Computed values

La/Ta co-substituted HfO₂ (monoclinic, P21/c) with cation fractions of 6.25% and 6.25%, respectively, clamped to the polar phase's (001) plane at +2% biaxial strain, in its own lowest orientation, one quasi-random Hf28La2Ta2O64 cell by r²SCAN+rVV10 (remark: not checked against measurements) → total energy difference with respect to the Pca2_1 ferroelectric film -55.9 meV per formula unit
Sr-substituted Pbca Hf₀.₅Zr₀.₅O₂ (antipolar orthorhombic), Sr/(all cations) = 3.12%, compensating O vacancy site fraction = 1.56%, clamped to the polar phase's (001) plane at -2% biaxial strain, in its own lowest orientation, one quasi-random Zr16Hf15SrO63 cell by HSE06 on r²SCAN+rVV10 geometries (remark: not checked against measurements) → total energy difference with respect to the Pca2_1 ferroelectric film -45.3 meV per formula unit
tetragonal (P42/nmc) Hf0.5Zr0.5O2 with Y on 12.5% of the cation sites and compensating vacancies on 3.12% of the O sites, clamped to the polar phase's (111) plane at 0% biaxial strain, in its own lowest orientation, one quasi-random Hf14Zr14Y4O62 cell by r²SCAN (remark: the same calculation in r2SCAN+rVV10 missed its lab check; the tetragonal cell is distorted, and is tetragonal only on average) → total energy difference with respect to the Pca2_1 ferroelectric film -15.2 meV per formula unit
Zn-doped m-ZrO₂ (P21/c), 3.12 cat% Zn, with 1.56% compensating O vacancies, clamped to the polar phase's (111) plane at +2% biaxial strain, in its own lowest orientation, one quasi-random Zr31ZnO63 cell by r²SCAN+rVV10 (remark: not checked against measurements) → total energy difference with respect to the Pca2_1 ferroelectric film -12.4 meV per formula unit
Sc-substituted Pbca HfO₂ (antipolar orthorhombic), Sc/(all cations) = 6.25%, compensating O vacancy site fraction = 1.56%, clamped to the polar phase's (001) plane at -1% biaxial strain, in its own lowest orientation, one quasi-random Hf30Sc2O63 cell by DFT-LDA (remark: not checked against measurements) → total energy difference with respect to the Pca2_1 ferroelectric film -19.4 meV per formula unit
tetragonal (P42/nmc) ZrO2 with Nd on 6.25% of the cation sites and compensating vacancies on 1.56% of the O sites, clamped to the polar phase's (001) plane at +2% biaxial strain, in its own lowest orientation, one quasi-random Zr30Nd2O63 cell by HSE06 on r²SCAN+rVV10 geometries (remark: the same calculation in r2SCAN+rVV10 missed its lab check; the tetragonal cell is distorted, and is tetragonal only on average) → total energy difference with respect to the Pca2_1 ferroelectric film -8.1 meV per formula unit
polar orthorhombic (Pca21) ZrO2 with La on 6.25% of the cation sites and Ta on 6.25% of the cation sites, clamped to the polar phase's (001) plane at -2% biaxial strain, in its own lowest orientation, one quasi-random Zr28La2Ta2O64 cell by HSE06 on r²SCAN+rVV10 geometries (remark: not checked against measurements) → total energy difference with respect to the Pca2_1 ferroelectric film -20.2 meV per formula unit
Mg-doped m-Hf₀.₅Zr₀.₅O₂ (P21/c), 6.25 cat% Mg, with 3.12% compensating O vacancies, clamped to the polar phase's (001) plane at +2% biaxial strain, in its own lowest orientation, one quasi-random Hf15Zr15Mg2O62 cell by HSE06 on r²SCAN+rVV10 geometries (remark: not checked against measurements) → total energy difference with respect to the Pca2_1 ferroelectric film -94.7 meV per formula unit
polar orthorhombic (Pca21) Hf₀.₅Zr₀.₅O₂ with Mg on 3.12% of the cation sites and compensating vacancies on 1.56% of the O sites, clamped to the polar phase's (001) plane at +1% biaxial strain, in its own lowest orientation, one quasi-random Zr16Hf15MgO63 cell by DFT-LDA (remark: not checked against measurements) → total energy difference with respect to the Pca2_1 ferroelectric film -5.3 meV per formula unit
cerium-doped Hf₀.₅Zr₀.₅O₂, antipolar orthorhombic phase (Pbca), dopant concentration 12.5% of cation sites, clamped to the polar phase's (111) plane at +2% biaxial strain, in its own lowest orientation, one quasi-random Hf14Zr14Ce4O64 cell by r²SCAN (remark: not checked against measurements) → total energy difference with respect to the Pca2_1 ferroelectric film 7.9 meV per formula unit
Y-substituted Pbca HfO₂ (antipolar orthorhombic), Y/(all cations) = 6.25%, compensating O vacancy site fraction = 1.56%, clamped to the polar phase's (111) plane at -2% biaxial strain, in its own lowest orientation, one quasi-random Hf30Y2O63 cell by r²SCAN (remark: not checked against measurements) → total energy difference with respect to the Pca2_1 ferroelectric film -13.6 meV per formula unit
P42/nmc tetragonal modification of ZrO₂, clamped to the polar phase's (101) plane at +2% biaxial strain, in its own lowest orientation by r²SCAN (remark: the same calculation in r2SCAN+rVV10 missed its lab check) → total energy difference with respect to the Pca2_1 ferroelectric film 18.6 meV per formula unit